Hf2P2PdRu (space group Ama2) / HSE06 / volumetric mass density 9.976 g/cc / average nearest-neighbor distance 2.532 Å / length of lattice vector a 8.409 Å / b-axis lattice constant 8.392 Å / c-axis lattice parameter 11.82 Å
SnAsS3 (space group R-3) / r2SCAN-L / electron band mass 0.51 m0
Mn5Ta4Y (space group P4/mmm), keeping the YHf4Mn5 lattice / r2SCAN / average DOS within approximately ±0.2 eV of the Fermi level 0.674 states/eV per atom / spin polarization P close to the Fermi level -16.34 % / max. atomic spin moment m_s 3.003 Bohr magnetons
CoLaZn3 (space group Pm-3m) / PBEsol / net magnetic moment μ 0.02 μB per atom
stannite-type CdCu2SiTe4 / r2SCAN / harmonic mean of the directional hole effective masses 0.195 m0
Ga2Pu (space group P6/mmm), +2.25% equibiaxial strain in (11-20), other strain components zero / r2SCAN / net magnetic moment μ 1.90 μB per atom
Ni7Sb (space group Fm-3m) / rSCAN / net magnetic moment μ 0.39 μB per atom
Al2C6Cl10N2S4 (space group P-1), pressurized to 1 GPa / r2SCAN+D3(BJ) (remark: without LO-TO splitting) / highest phonon wavenumber at q = 0 (without LO–TO splitting) 1545 cm-1